First-principles data

Ta2FeCo [Amm2]
functional: r2SCAN + SOC
magnetocrystalline anisotropy constant: 0.59 MJ/m³
magneto-crystalline anisotropy energy E_MCA: 0.10 meV per magnetic atom

NiSe4 [P21/c]
functional: r2SCAN + SOC
magnetocrystalline anisotropy constant: 0.054 MJ/m³
magneto-crystalline anisotropy energy E_MCA: 0.036 meV per magnetic atom

Ni2Rh [Immm]
functional: r2SCAN + SOC
magnetocrystalline anisotropy constant: 0.88 MJ/m³

Na3Cu2IrO6 [C2/m]
functional: r2SCAN + SOC
magnetocrystalline anisotropy constant: 12.8 MJ/m³
magneto-crystalline anisotropy energy E_MCA: 3.5 meV per magnetic atom